Q: What does rev-vdW-DF2 give for CH₂NH* → CHNH* + H* on the Si-terminated tetragonal WSi₂(112) surface?
A: The C-H distance in the transition state (breaking bond) is 1.67 Å, the magnitude of the transition state's imaginary frequency (rigid slab) is 808 cm-1, the net Bader charge on the adsorbate in the transition state is -1.47 e and the zero-point correction to the forward barrier is -0.16 eV.

Task: estimate the optB86b-vdW result for a stack of α-In2Se3-type In2S3 (fourfold side down), α-In2Se3-type In2S3 (fourfold side down) and α-In2Se3-type In2S3 (fourfold side up) (bottom to top) in AbBcA BaAcB AcBbA stacking (stacking notation starts at the bottom, capitals mark anions) (remark: not checked against measurements; rough, as the gap is nearly or fully closed).
Answer: valence band maximum relative to the vacuum above -5.528 eV and conduction band minimum relative to the vacuum above -5.582 eV